* silicon-doped AlGaN alloy (90% Al, doping level 10^17.6 cm^-3, growth conditions T = 1300 °C and Δμ(N) = −0.18 eV): r2SCAN (Freysoldt) log10 of the free electrons per cm³ 17.13, supersaturation of the donor -0.0965 eV